DFT results

With ωB97X-D3(BJ), we obtain for gaseous BCl3(SMe2)⁺ (doublet, in loosely held pieces, cation of: trichloro(dimethyl sulfide)boron) a ZPE correction of 2.294 eV.
Calculations on the etch step CCl4(g) → CCl3 (on 1 Ru) + Cl (on 1 Ru), where the CCl3 is held only through its Cl, with no bond from its C to the surface (CCl4 breaking its C-Cl bond) on clean (110) surface of RuAl (1.00 nm² supercell) with transition-state theory on rev-vdW-DF2//r²SCAN+rVV10 (remark: not checked against measurements; its electronic state is in doubt; r2SCAN+rVV10's magnetism here may be an artefact) yield a common logarithm of the elementary-step rate constant in s⁻¹ at 25 °C, referenced to the adsorbed state of 10.8 and a common logarithm of the elementary-step rate constant in s⁻¹ at 250 °C, referenced to the adsorbed state of 11.9.
With harmonic transition-state theory on r²SCAN+rVV10//rev-vdW-DF2, we obtain for the reaction Ni(Cp)* + O* → Ni* + cyclo[CH(O)CHCHCHCH]* on Ni(111) (remark: the same calculation in rev-vdW-DF2 missed its lab check on barriers; the path may rise further; only an estimate, as no saddle converged) a log10 of the forward rate coefficient in s⁻¹ per surface site at 200 °C, for unit coverages of the reactants of -3.3, a log10 of the forward rate coefficient in s⁻¹ per surface site at 300 °C, for unit coverages of the reactants of -0.8, a log10 of the forward rate coefficient in s⁻¹ per surface site at 400 °C, for unit coverages of the reactants of 1.0 and a log10 of the backward rate constant in site⁻¹ s⁻¹ at 300 °C and unit coverages of 11.0.
Calculations on Mo(HN(CH3)2)(NH2) adsorbed on Mo/N-terminated β-Mo2N(001) with rev-vdW-DF2 yield a net atoms-in-molecules (AIM) charge of the adsorbate of 0.07 e, an adsorbate-induced work function change, one adsorbate per 1.08 nm² of -1.16 eV and a highest-frequency harmonic mode of the adsorbate of 3393 cm-1.
With r²SCAN on HSE06 geometries, we obtain for a carbon atom occupying an oxygen lattice site in m-ZrO2 (charge +2, spin 1, on the O site with 3 Zr at a mean 2.09 Å, about C1 symmetry, nucleus: O with 4 Zr at 2.15 to 2.28 Å, 2.67 Å from the atom with the most spin) (remark: this charge is never the stable one; the ground state is unsure) a ¹⁷O NQCC of -0.55 MHz and an integrated spin magnetization in the atom's Voronoi volume of 0.040 electrons.
With B2GP-PLYP-D3(BJ)//ωB97X-D3(BJ), we obtain for the loss of Cl⁻ from TaCl4(OH) on gas-phase electron attachment to leave neutral TaCl3(OH) (remark: not checked against measurements) an Eth (thermochemical, 0 K) of 0.40 eV.
With PBE0-D3(BJ)//ωB97X-D3(BJ), we obtain for the gas-phase dissociative electron attachment e⁻ + SiH3(NHMe) → SiH3 + NHMe⁻ (remark: not checked against measurements) an Eth (thermochemical, 0 K) of 3.60 eV.
Calculations on the gas-phase reaction Ir(EtCp)(cod) + HF → IrF(cod) + EtCpH (cod: 1,5-cyclooctadiene) with transition-state theory on ωB97M(2)//PBE0-D3(BJ) (remark: not checked against measurements; the saddle lies below the separated products; the barrier from the reactants' complex may be much higher) yield a log10 of the reaction frequency per molecule (s⁻¹) in 100 Pa of co-reactant at 200 °C of -13.8, a log10 of the reaction frequency per molecule (s⁻¹) in 100 Pa of co-reactant at 300 °C of -9.7 and a log10 of the reaction frequency per molecule (s⁻¹) in 100 Pa of co-reactant at 400 °C of -6.8.
Calculations on the aqueous-phase peracetic acid oxidation of the Ge-Si bond in a GeH(SiH3)(OH)-SiH3 cluster representing SiGe (3 more waters included explicitly, 1 mol dm⁻³ etchant, oxidation proceeds stepwise) with LC-ωPBE-D3(BJ)/SMD//B3LYP-D4 (remark: this method missed its lab check; the change with temperature is unreliable; ωB97M-V's barriers for Ge and SiGe are far above those from measured etch rates) yield a log10 of the per-bond transition state theory rate in s⁻¹ at 80 °C in 1 M etchant of -2.7.
Calculations on polar orthorhombic (Pca21) Hf0.5Zr0.5O2 with Sc on 6.25% of the cation sites and compensating vacancies on 1.56% of the O sites (Hf15Zr15Sc2O63 SQS supercell, one configuration, matched to the polar phase's (111) plane at 0% biaxial strain, own lowest-energy orientation) with HSE06 on r²SCAN+rVV10 geometries (remark: not checked against measurements) yield a film energy relative to the polar orthorhombic phase (Pca2_1) film of -0.3 meV per formula unit.
Calculations on an O atom (neighbours Ga at 1.89 Å (which has 6 O), In at 2.11 Å (5 O), In at 2.26 Å (4 O); 2.88 Å from the defect) at an O vacancy (charge 0; the missing O was bonded to 2 In and 1 Ga; nearest metals Ga at 1.7 Å, In at 1.9 Å, In at 2.7 Å, In at 3.5 Å and In at 3.6 Å) in amorphous InGaZnO4 with r²SCAN with half a core hole (remark: such values missed their lab check; a learned potential made the glass) yield an O K-edge XAS onset shift vs. the same atom in the defect-free structure of -0.63 eV and an O K-edge absorption centroid shift relative to the same atom without the defect of -0.04 eV.
Calculations on gaseous SnH2(OMe)⁺ (singlet, cation of: dihydrido(methoxo)tin) with ωB97X-D3(BJ) yield a stockholder (Hirshfeld) charge on Sn of 0.98 e, a Hirshfeld partial charge of each terminal H ligand at the Sn center of 0.02 e and a q_Hirshfeld(OMe) of -0.03 e.
Calculations on the aqueous cleavage of the Si-O bond of SiF3-OSiH3 (a cluster model of SiO2) by HO2⁻ (keeping its O-O bond) (3 further explicit waters, etchant at 1 mol/L, associative path) with DLPNO-CCSD(T)/CBS//B3LYP-D4 plus ωB97M-V/SMD solvation (remark: this method missed its lab check; in ωB97M-V/SMD it lies below a neighboring minimum, so is no barrier from that side) yield a Gibbs energy change from the separated reactants to the fifth transition state (Si–O bond rupture) at 25 °C of -17.3 kJ/mol.
Calculations on an yttrium atom occupying a niobium lattice site in ferroelectric LiNbO3 (optimal growth conditions for doping, Y at -8.67 eV and Nb at -7.72 eV on a chemical-potential scale where the pure elements are 0) with r²SCAN with HSE06 band edges + a polaron self-interaction correction (remark: not checked against measurements) yield a formation energy in the -1 charge state with the Fermi level at the valence band maximum of 5.78 eV.
Calculations on CH on Al/Sc-terminated Al3Sc(111) with RPBE//rev-vdW-DF2 (remark: the same calculation in rev-vdW-DF2 missed its lab check) yield a reaction energy of formation from gaseous CH4 and gaseous H2 of 1.73 eV.
Calculations on the transition state of the gas-phase ligand metathesis of GeH4 with SiH3N(CH3)2 yielding GeH3N(CH3)2 and SiH4 (via the spin-singlet route) with ωB97X-D3(BJ) yield a length of the forming Si–H bond of 1.78 angstrom and a Mayer bond index for the forming Si-H bond of 0.45.
With optB88-vdW//rev-vdW-DF2, we obtain for the reaction SiH4* → SiH3* + H* on Ni/Si-terminated NiSi(111) precovered with 1.3 (Cp) per nm² (1.54 nm² cell) (remark: the same calculation in rev-vdW-DF2 missed its lab check on clean surfaces' barriers; the barrier may be too low, as DFT didn't follow the whole path) an activation energy of the reverse reaction from the separately adsorbed products of 1.51 eV and a transition-state energy relative to the gas-phase reactant of -0.07 eV.
Calculations on the gas-phase reaction Ru(guan)2 → Ru(guan) + guan (guan: N,N'-diisopropyl-2-dimethylamidoguanidinato) with a collision-limit estimate on ωB97M-V//PBE0-D3(BJ) (remark: not checked against measurements; a ground state's spin is unsure) yield a log10 of the upper limit to the high-pressure-limit rate constant (s⁻¹) at 200 °C of -26.3, a log10 of the upper limit to the high-pressure-limit rate constant (s⁻¹) at 300 °C of -17.9 and a log10 of the upper limit to the high-pressure-limit rate constant (s⁻¹) at 400 °C of -12.0.
With r²SCAN+rVV10, we obtain for wurtzite AlN with La on 16.7% of the cation sites ((0001) film at +3% biaxial strain, one quasi-random Al40La8N48 cell, uniform polarization reversal through the layered hexagonal structure) an average anion displacement during polarization switching, measured against the cations of 1.109 angstrom and an effective anion charge averaged over the switching path of -3.04 e.
Calculations on the removal of one surface atom as SiH(g) on Si0.5Ge0.5(100) with 19.6 O atoms per nm² adsorbed onto its 2×1 phase of doubly H-occupied dimers (one H on each atom) (1.23 nm² supercell) with r²SCAN+rVV10 (remark: not checked against measurements; a rebuilt layer, which a real surface needn't reach; an upper bound; one random arrangement of the alloy) yield an E_removal (easiest site found, any ligands from the surface) of 7.93 eV.
With ωB97M-V//ωB97X-D3(BJ), we obtain for the gas-phase dissociative electron attachment e⁻ + MoO2(OiPr) → MoO2⁻ + OiPr (remark: not checked against measurements) an Eth (thermochemical, 0 K) of 2.42 eV.
Calculations on a Cl atom (bonded to 3 Ir of the surface) of reacted SiCl2 (split into ClSi (on Ir) and Cl (on Ir)) on clean (111) surface of iridium (at a coverage of 0.98/nm²) with r²SCAN on r²SCAN+rVV10 geometries (remark: other products may be lower) yield a ground-state Bader charge of Cl of -0.35 e, a Bader charge on core-ionised Cl, counting the hole's positive charge of 0.01 e and a gain in QTAIM electron population of the adsorbate due to the core hole (exaggerates the charge transfer) of 0.66.
With DFT (r2SCAN), we obtain for Rh on Ga's site in zinc-blende GaAs [F-43m] a nearest-neighbour Rh–As distance, charge state +1 of 2.39 angstrom, a Rh dopant offset from the lattice site at q = +1 of 0.01 angstrom, a nearest-neighbour Rh–As distance, charge state 0 of 2.37 angstrom, a Rh dopant offset from the lattice site at q = 0 of 0.21 angstrom, a nearest-neighbour Rh–As distance, charge state -1 of 2.38 angstrom and a Rh dopant offset from the lattice site at q = -1 of 0.13 angstrom.
With LAK on r²SCAN geometries, we obtain for an In atom (bonded to 5 O; 3.75 Å from the defect) at an O vacancy holding one H (charge -1; as H on metal; the missing O was bonded to 1 In and 2 Ga; nearest metals Ga at 2.0 Å, In at 2.1 Å, Ga at 2.2 Å, Ga at 2.6 Å and Ga at 3.4 Å) in amorphous In-Ga-Zn-O (In:Ga:Zn = 2:3:1) (remark: such values missed their lab check, which had only other elements; a learned potential made the glass; it may ionize in a larger cell; metals trap two of the electrons, and in HSE06 such forms are almost never as stable as charge +1) a ¹¹⁵In quadrupolar coupling constant C_Q of 232 MHz.
With binary-encounter-Bethe (BEB) theory on Hartree-Fock orbitals with an ωB97M-V threshold, we obtain for gaseous SiH3(CH2tBu) (name: (neopentyl)silane) (remark: not checked against measurements) an electron-impact total ionization cross section (TICS) at 100 eV of 16.7 Å², an electron-impact total ionization cross section (TICS) at 200 eV of 13.0 Å², an electron-impact total ionization cross section (TICS) at 500 eV of 7.53 Å² and an electron-impact total ionization cross section (TICS) at 1000 eV of 4.53 Å².
Calculations on an ordered monolayer of the carboxylic acid C11H5F17O2 (R-COOH → RCOO* + H*, R = 1H,1H,2H,2H-perfluorodecyl, H* on a surface anion) on bare monoclinic WO3(001) (1.84 molecules per nm², 1 per cell) with BEEF-vdW on rev-vdW-DF2 geometries (remark: this kind of calculation missed its lab check; such changes were mostly too negative; protons moved, so the layer isn't quite the equation's product) yield a Φ_coated − Φ_uncoated (step in E_vac at zero band bending) of -1.02 eV.
With r²SCAN+rVV10 with HSE06 band edges, we obtain for a tungsten interstitial defect in h-BN [#194] (optimal growth conditions for doping, W at 0 eV on a chemical-potential scale where the pure element is 0) (remark: a lower state may be missing; not checked against measurements) a formation energy in the +1 charge state with the Fermi level at the valence band maximum of 3.79 eV, a formation energy in the 0 charge state with the Fermi level at the valence band maximum of 6.50 eV, a formation energy in the -1 charge state with the Fermi level at the valence band maximum of 12.04 eV, a formation energy in the -2 charge state with the Fermi level at the valence band maximum of 18.40 eV and a defect formation energy at mid-gap of 6.50 eV.
Calculations on bis(ethylcyclopentadienyl)ruthenium adsorbed on a full inhibitor layer of butyltrihydroxysilane (bound by Si(nBu)(OH)3 + H* → SiC4H11O2* + H2O; 2.8 per nm²), less one molecule per cell, on amorphous SiO2 with 4.1×10¹⁴ OH/cm² (1.45 nm² supercell, gas pressure 10 Pa) with transition-state theory on ωB97M-V//r²SCAN+rVV10 (remark: not checked against measurements; one patch of a glass that a learned potential made; the slab has a lower form; with estimated vibrations) yield a lg θeq for molecular adsorption at 250 °C, with no reactions considered of -4.3.
Calculations on the gas-phase ion-pair formation e⁻ + Zn(CH2Ph)Cl → Zn(CH2Ph)⁺ + Cl⁻ + e⁻ with B2GP-PLYP-D3(BJ)//ωB97X-D3(BJ) (remark: not checked against measurements) yield an Eth (thermochemical, 0 K) of 7.62 eV.
With r²SCAN with HSE06 band edges, we obtain for a sulfur atom occupying a phosphorus lattice site in zinc-blende GaP [#216] (optimal growth conditions for doping, S at -1.55 eV and P at -1.05 eV on a chemical-potential scale where the pure elements are 0) (remark: not checked against measurements) a formation energy in the +1 charge state with the Fermi level at the valence band maximum of -0.63 eV, a formation energy in the 0 charge state with the Fermi level at the valence band maximum of 1.62 eV, a formation energy in the -1 charge state with the Fermi level at the valence band maximum of 3.91 eV and a defect formation energy at mid-gap of 0.50 eV.
Calculations on the gas-phase reaction Zr(CH3O)(MeCp)2(CH3) → Zr(CH3O)(MeCp)(CH3) + MeCp with r²SCAN+rVV10//PBE0-D3(BJ) (remark: not checked against measurements) yield a 298 K enthalpy of reaction of 369.5 kJ/mol.
Calculations on adsorption structure of O3 on bare, non-hydroxylated α-MoO3(010) (molecular adsorption, coverage 0.77 nm⁻²) with HSE06-D3//r²SCAN+rVV10 yield a ΔE_ads (negative means binding) of -0.13 eV.